Computed values

Within transition-state theory on r2SCAN+rVV10 (no better than guessing on published processes), the initial uptake of bis(ethylcyclopentadienyl)ruthenium after the inhibitor butylamine (100 Pa; a layer with a one-molecule gap in each cell wherever it stays) on bare Ru(0001) versus methylated amorphous SiO$_{2}$ (SiOCH model) with 2.8 Si-CH$_{3}$ per nm² and 1.4 OH per nm² (gas-phase precursor at a pressure of 10 Pa) (remark: this method missed its lab check on sticking probabilities; first steps on ideal surfaces, not a film's selectivity; one patch of a glass that a learned potential made; the slab may have a lower form; this approach missed its lab check on selectivity; uptake on Ru(0001) may be too high; uptake on SiOCH may be too high) is found to have an orders of magnitude by which uptake on Ru(0001) is faster than on SiOCH at 250 °C of 18.6 and an orders of magnitude by which uptake on Ru(0001) is faster than on SiOCH at 350 °C of 15.6.